{"formula": "OH-terminated α-cristobalite SiO₂(101) bearing 4.9 single Si–OH groups per square nanometer", "case": "Cl atom (in ClH2HfO2; bonded to Hf; accepting an H bond from O) of the adsorbed product of the step O-HfCl2(OH)* + H2O → O-HfCl(OH)2* + HCl (earlier: HfCl4 binds at O-H and loses Cl as HCl, then H2O replaces the grafted group's Cl with OH, releasing HCl), surface coverage 0.61 nm⁻²", "xc": "HSE06 ΔSCF on r²SCAN+rVV10 geometries", "remark": "not checked against measurements; the product may have lower forms", "Cl 2p3/2 binding energy shift relative to Cl bonded to Hf in gas-phase HfCl₄ [eV]": -1.20}